Task: estimate the GGA-PBEsol result for a neutral Hf vacancy in HfZrNb2Sn2 [I4mm] (30-atom cell).
Answer: density of states within about 0.4 eV of the Fermi level 0.699 states/eV per atom